Calculated properties

DFT-r2SCAN run on Pd2Ag2Bi (C2/m) finished: real part of the dielectric constant at a wavelength of 633 nm = -6.2, imaginary relative permittivity (2nk) at 633 nm = 17
DFT-r2SCAN run on YbCdGe (P-62m) finished: real part of the dielectric constant at a wavelength of 633 nm = 13, imaginary relative permittivity (2nk) at 633 nm = 32
DFT-r2SCAN run on RhInGa (P-62m) finished: real part of the dielectric constant at a wavelength of 633 nm = -8.7, imaginary relative permittivity (2nk) at 633 nm = 18
DFT-r2SCAN run on WRh5 (Cmmm) finished: real part of the dielectric constant at a wavelength of 633 nm = -15, imaginary relative permittivity (2nk) at 633 nm = 47
r2SCAN+rVV10 run on NiPtTe3 (R-3m) finished: real part of the dielectric constant at a wavelength of 633 nm = -4.3, imaginary relative permittivity (2nk) at 633 nm = 22
DFT-r2SCAN run on LaRhSi2 (Cmcm) finished: real part of the dielectric constant at a wavelength of 633 nm = 0.96, imaginary relative permittivity (2nk) at 633 nm = 15
DFT-r2SCAN run on TaAl28 (I-43m) finished: real part of the dielectric constant at a wavelength of 633 nm = -52, imaginary relative permittivity (2nk) at 633 nm = 33
DFT-r2SCAN run on Li2PaPt2 (R-3m) finished: real part of the dielectric constant at a wavelength of 633 nm = 3.2, imaginary relative permittivity (2nk) at 633 nm = 17
DFT-r2SCAN run on LaAg4 (I4/mmm) finished: real part of the dielectric constant at a wavelength of 633 nm = -12, imaginary relative permittivity (2nk) at 633 nm = 10
r2SCAN+rVV10 run on AgS4 (C2/m) finished: real part of the dielectric constant at a wavelength of 633 nm = 5.4, imaginary relative permittivity (2nk) at 633 nm = 2.1
r2SCAN+rVV10 run on La5GeTe4 (I4/m) finished: real part of the dielectric constant at a wavelength of 633 nm = 3.9, imaginary relative permittivity (2nk) at 633 nm = 5.9
DFT-r2SCAN run on YbZn13 (Fm-3c) finished: real part of the dielectric constant at a wavelength of 633 nm = -3.5, imaginary relative permittivity (2nk) at 633 nm = 45
DFT-r2SCAN run on Sc4SeS2 (R-3m) finished: real part of the dielectric constant at a wavelength of 633 nm = -6.3, imaginary relative permittivity (2nk) at 633 nm = 9.1
DFT-r2SCAN run on PtSnSi (R-3m) finished: real part of the dielectric constant at a wavelength of 633 nm = -14, imaginary relative permittivity (2nk) at 633 nm = 13
r2SCAN+U run on KFeTc2O8 (C2/m) finished: real part of the dielectric constant at a wavelength of 633 nm = 3.3, imaginary relative permittivity (2nk) at 633 nm = 0.52
DFT-r2SCAN run on Ag4InGa (C2/m) finished: real part of the dielectric constant at a wavelength of 633 nm = -13, imaginary relative permittivity (2nk) at 633 nm = 14